DFT results

Pt9InSn2 intermetallic (#123), V_Pt^{0} center (site 3 of 4), 24-atom supercell, elemental reference states / PET-OMat-S (machine-learned potential) / energy of formation: 0.91 eV
strontium nickel germanide (SrNiGe2) (#10), Ni_Ge^{0} center (site 2 of 3), 32-atom supercell, elemental reference states / HSE (remark: doubtful: it includes the strain energy of another functional's geometry) / energy of formation: 0.88 eV
α-B2O3 (P3121), neutral O vacancy (site 2 of 2), 45-atom cell, B-rich / SevenNet-l3i5 (machine-learned potential) / energy of formation: 1.55 eV
Pt8PdCu2 intermetallic (#2), Pd_Cu^{0} center, 33-atom supercell, elemental reference states / GGA-PBEsol / energy of formation: 0.23 eV
Pt3SeS3Te2 (#156), V_Te^{0} center (site 2 of 2), 36-atom supercell, elemental reference states / r2SCAN+D3(BJ) / energy of formation: 1.74 eV
TaIr2Cu intermetallic (#139), V_Ir^{0} center, 32-atom supercell, elemental reference states / r²SCAN / energy of formation: 2.58 eV
calcium copper oxide (CaCuO2) (#63), V_Ca^{0} center, 32-atom supercell, elemental reference states / PET-MAD-S 1.6 (machine-learned potential) / energy of formation: 5.95 eV
sodium silver phosphide (Na2AgP) (#63), Ag_i^{0} center, 32-atom supercell, elemental reference states / SCAN+rVV10 (remark: doubtful: it includes the strain energy of another functional's geometry) / energy of formation: 1.53 eV